First-principles data

[r²SCAN+rVV10] Cu2InGaTe2Se2 in C2, (110) surface, ending in Cu over Se and, on the other side, ending in Te over In: mean specific surface energy = 0.53 J/m², isotropic part of the mean tensile surface stress = 0.1 N/m
[r2SCAN] Cu2ZnGeTeS3 in Cm, (20-1) surface, ending in Cu2TeS over Zn and, on the other side, ending in Ge over 2 S: mean specific surface energy = 0.46 J/m², isotropic part of the mean tensile surface stress = 1.0 N/m
[r2SCAN] Cu7Ag in Pmmm, #47, (011) surface plane, terminated by Cu over Cu, Cu, Cu and Ag and, on the other side, terminated by Cu over Cu, Cu and Ag: mean specific surface energy = 1.65 J/m², isotropic part of the mean tensile surface stress = 1.5 N/m
[r²SCAN+U] Ba2NiF6 in I4/mmm, #139, (001) surface plane, terminated by a half layer of Ba over 2 F and, on the other side, terminated by a half layer of Ba over F: mean specific surface energy = 0.88 J/m², isotropic part of the mean tensile surface stress = 0.2 N/m
[r²SCAN+U+rVV10] FeNF2 in C2/m, #12, (100) surface plane, terminated by N over N and, on the other side, terminated by 2 F over 2 Fe: mean specific surface energy = 0.067 J/m², cleavage energy E_cl = 8.3 meV Å⁻², isotropic part of the mean tensile surface stress = 0.0 N/m
[r2SCAN] RuSbAs in Pmn2_1, #31, (011) surface plane, terminated by a half layer of Sb over As and, on the other side, terminated by a half layer of Sb over Sb and Ru: mean specific surface energy = 1.34 J/m², isotropic part of the mean tensile surface stress = 0.8 N/m
[r2SCAN] NiSnTe in Pmn21, (011) surface, ending in half a plane of Te over Te and 2 Ni and, on the other side, ending in half a plane of Te over Sn: mean specific surface energy = 0.70 J/m², isotropic part of the mean tensile surface stress = 1.1 N/m
[r2SCAN] Ti5Te in Cmmm, #65, (001) surface plane, terminated by 3 Ti over Ti2Te and, on the other side, terminated by Ti2Te over 3 Ti: mean specific surface energy = 1.48 J/m², isotropic part of the mean tensile surface stress = 1.6 N/m
[r2SCAN] Na4AuTl in Fmmm, (001) surface, ending in Na over 2 Au and, on the other side, ending in 2 Na over Tl: mean specific surface energy = 0.40 J/m², isotropic part of the mean tensile surface stress = 0.6 N/m
[r2SCAN] ordered Fe3Sn0.5Si0.5 in P4/mmm, #123, (001) surface plane, terminated by 2 Fe over FeSi and, on the other side, terminated by FeSn over 2 Fe: mean specific surface energy = 1.58 J/m², isotropic part of the mean tensile surface stress = 1.5 N/m
[r²SCAN+U] Ag2CuFeF7 in C2/c, #15, (11-1) surface plane, terminated by 2 F over Ag2Fe (out of Ag3Fe) and F and, on the other side, terminated by Ag (out of Ag3Fe) over F and F: mean specific surface energy = 0.56 J/m², depth of empty surface states below the conduction band minimum = 0.27 eV, isotropic part of the mean tensile surface stress = 0.6 N/m
[r²SCAN+U] quadruple perovskite LaMn3Cr4O12, (110) surface plane, terminated by 2 O over O and, on the other side, terminated by 2 O over Mn2Cr2O2: mean specific surface energy = 1.72 J/m², energy of occupied surface states above the valence band maximum = 0.49 eV, depth of empty surface states below the conduction band minimum = 0.75 eV, isotropic part of the mean tensile surface stress = 1.6 N/m
[r2SCAN] Sc6MgIn in P4/mmm, #123, (001) surface plane, terminated by ScMg over 2 Sc and, on the other side, terminated by 2 Sc over ScIn: mean specific surface energy = 1.14 J/m², isotropic part of the mean tensile surface stress = 0.4 N/m
[r²SCAN+rVV10] Pr3AlN in Pm-3m, #221, (100) surface plane, terminated by Pr2N over PrAl and, on the other side, terminated by PrAl over Pr2N: mean specific surface energy = 1.14 J/m², isotropic part of the mean tensile surface stress = 1.1 N/m
[r2SCAN] Pr2Mn3Sb4S12 in P-1, #2, (001) surface plane, terminated by Sb (out of SbS) over S, S, S, Sb, Pr, S, S, Mn, S, S, Pr, Sb, S, S, S, Mn, SbS and SbS and, on the other side, terminated by Mn over S (out of SbS) and SbS: mean specific surface energy = 0.38 J/m², depth of empty surface states below the conduction band minimum = 0.79 eV, isotropic part of the mean tensile surface stress = 0.0 N/m
[r2SCAN] Sc4Mg3Hf in P4/mmm, (100) surface, ending in half a plane of Sc over Mg3Hf: mean specific surface energy = 1.38 J/m², isotropic part of the mean tensile surface stress = 1.2 N/m
[r2SCAN] antiperovskite Fe4N, (110) surface plane, terminated by Fe2N over 2 Fe and, on the other side, terminated by 2 Fe over Fe2N: mean specific surface energy = 2.13 J/m², isotropic part of the mean tensile surface stress = 0.4 N/m
[r2SCAN] Sc5NiPd4 in P4/mmm, #123, (100) surface plane, terminated by NiPd4 over 5 Sc and, on the other side, terminated by 5 Sc over NiPd4: mean specific surface energy = 1.75 J/m², isotropic part of the mean tensile surface stress = 1.1 N/m
[r2SCAN] MgCdSi2As4 in I-4, #82, (001) surface plane, terminated by a half layer of As over CdSi and, on the other side, terminated by a half layer of As over MgSi: mean specific surface energy = 0.94 J/m², energy of occupied surface states above the valence band maximum = 0.29 eV, depth of empty surface states below the conduction band minimum = 0.56 eV, isotropic part of the mean tensile surface stress = 1.2 N/m
[r²SCAN+rVV10] Ba4Si2Te5Se3 in P1, #1, (011) surface plane, terminated by Ba over Te: mean specific surface energy = 0.31 J/m², isotropic part of the mean tensile surface stress = 0.1 N/m
[r2SCAN] La2Rh3IrGe4 in P-4m2, (101) surface, ending in half a plane of La over RhIr and, on the other side, ending in half a plane of La over 2 Rh: mean specific surface energy = 1.48 J/m², isotropic part of the mean tensile surface stress = 0.3 N/m
[r2SCAN] Li4TaO5 in I4/m, #87, (101) surface plane, terminated by O over Li, O and Ta and, on the other side, terminated by Li over O: mean specific surface energy = 0.89 J/m², isotropic part of the mean tensile surface stress = -0.6 N/m
[r2SCAN] orthorhombic Cu2GeSe3, (011) surface plane, terminated by a half layer of Cu over Se and, on the other side, terminated by a half layer of Cu over Se and Cu: mean specific surface energy = 0.40 J/m², isotropic part of the mean tensile surface stress = -0.1 N/m
[r2SCAN] 2H-CaGe2, (10-11) surface plane, terminated by a half layer of Ca over Ge: mean specific surface energy = 0.88 J/m², isotropic part of the mean tensile surface stress = 0.5 N/m
[r2SCAN] Cu2HgGeTe2S2 in Fmm2, #42, (111) surface plane, terminated by Hg over S and, on the other side, terminated by Te over Cu: mean specific surface energy = 0.37 J/m², isotropic part of the mean tensile surface stress = 0.7 N/m
[r²SCAN+rVV10] ordered Hg0.5Cd0.5S in Pna2_1, #33, (110) surface plane, terminated by CdS over CdS and, on the other side, terminated by CdS over HgS: mean specific surface energy = 0.47 J/m², isotropic part of the mean tensile surface stress = 0.1 N/m
[r2SCAN] Y5Rh2In4 in Pbam, (110) surface, ending in 2 In over Rh and, on the other side, ending in In over Y: mean specific surface energy = 1.22 J/m², isotropic part of the mean tensile surface stress = 0.7 N/m
[r²SCAN+rVV10] ZnCr2Te4 in Fd-3m, #227, (110) surface plane, terminated by a half layer of Te over Cr and, on the other side, terminated by a half layer of Te over ZnCrTe2: mean specific surface energy = 0.80 J/m², isotropic part of the mean tensile surface stress = -0.2 N/m
[r2SCAN] ordered Mg0.5Zn1.5Hf in P4/mmm, #123, (101) surface plane, terminated by HfZn over HfZn and, on the other side, terminated by MgZn over HfZn: mean specific surface energy = 1.71 J/m², isotropic part of the mean tensile surface stress = 1.6 N/m
[r2SCAN] ZnV3O8 in P1, #1, (1-10) surface plane, terminated by O over O and V and, on the other side, terminated by O over O and Zn: mean specific surface energy = 0.45 J/m², isotropic part of the mean tensile surface stress = 1.2 N/m
[r2SCAN] Cu4In3AlSe8 in P1, #1, (001) surface plane, terminated by Cu over Se and, on the other side, terminated by Se over In and Se: mean specific surface energy = 0.42 J/m², isotropic part of the mean tensile surface stress = 0.2 N/m
[r2SCAN] FeIr4 in I4/m, #87, (110) surface plane, terminated by Fe over Ir and, on the other side, terminated by Ir over Ir and Ir: mean specific surface energy = 3.01 J/m², isotropic part of the mean tensile surface stress = 2.0 N/m